Li2Na3SbO5 [Cm]; DFT-PBEsol; ΔE_mix vs. C2/m Li5SbO5 and C2/m Na5SbO5: 34.41 meV per atom
Al3PSb2 [Pm], neutral O interstitial, 48-atom cell; DFT (r2SCAN); computed maximum bandgap in the neighbourhood of the Fermi energy: 1.182 eV; computed HOMO-LUMO gap: 1.182 eV
Cu3PdBa2Sb4 [P-4m2], neutral V_Cu defect (4-fold site), supercell size: 30 atoms, reference: pure elements; PET-OMat-S (machine-learned potential); formation energy: 0.3 eV
CoRu5W2 [Amm2], Mo_W defect (site 1 of 2), 1 out of 8; DFT (r2SCAN); substitution energy: 0.0 eV
Sn2S3Se [P3m1], P_S defect (site 1 of 3), 1 out of 12; rev-vdW-DF2; computed maximum bandgap in the neighbourhood of the Fermi energy: 0.230 eV; computed HOMO-LUMO gap: 0.000 eV
ZnCaSr4 [P4/mmm], (1 1 0) surface, t_film = 11.1 Å; WC (remark: doubtful); average DOS within approximately ±0.2 eV of the Fermi level: 1.147 states/eV per atom
CuGeP2, (110) film, about 8 Å thick (on the ordered crystal's own axes); DFT-PBEsol; vacuum work function: 5.0 eV
W2MoS4Te2, neutral S vacancy (site 4 of 4) in a sheet, 27-atom cell; DFT (r2SCAN); vertical height h between the lowest and highest atoms: 3.586 Å; average outward displacement of the defect's nearest neighbors: -0.026 Å; greatest distance moved by any host atom: 0.070 Å
KGaSe2 [C2/c], (001) surface, 16.1 Å film; HISS (remark: doubtful: it includes the strain energy of another functional's geometry); surface energy: 0.3 J m⁻²
Zr3N [R-3c]; vdW-DF-cx (remark: doubtful: it includes the strain energy of another functional's geometry); formation energy from the elements: -1.1 eV per atom
MoO3-II, Si_O defect (site 3 of 3), 1 out of 24; r2SCAN+rVV10 (remark: doubtful); computed maximum bandgap in the neighbourhood of the Fermi energy: 0.705 eV; vs expt.: undoped MoO3 (α, orthorhombic): band gap 3.0 eV (bulk, approximate value)
β-W, (1 1 0) surface, t_film = 11.6 Å; DFT-PBEsol; surface energy: 3.9 J m⁻²; vs expt.: W (Im-3m): mean surface energy 2.9 J/m²
K2TeBr4I2 [C2/m], (001) surface, 6.4 Å film; hybrid DFT (HSE06); ionisation energy: 6.5 eV
SnSi3C2Ge2 [P3m1], Bi substituting for Si (next to 3 C and 1 Ge), 1 in 12; r2SCAN+SOC; average DOS within approximately ±0.4 eV of the Fermi level: 0.103 states/eV per atom
In3PtTi12 [P4/mmm], neutral V_In defect (site 2 of 2), supercell size: 32 atoms, reference: pure elements; hybrid DFT (HSE06) (remark: doubtful: it includes the strain energy of another functional's geometry); formation energy: 3.8 eV
In4Rh3 [R-3m]; DFT-PBEsol; bulk elastic modulus: 141 GPa